Computed values

Compound  Space group  Theory  Average DOS within approximately ±0.4 eV of the Fermi level [states/eV per atom]
monoclinic Au3Ag2In  P2/m  PBEsol  0.301